Simulation summary

With DFT (PBEsol), we obtain for TaTiSi4 in P2/c (-1.5% biaxial strain in the (100) plane) a volume of 13.7 Å³/atom.